## ScCu$_{4}$In$_{3}$O$_{8}$ (No. 12), +0.8% (001) biaxial strain
DFT-PBE results
cell volume per atom: 14.0 A^3/atom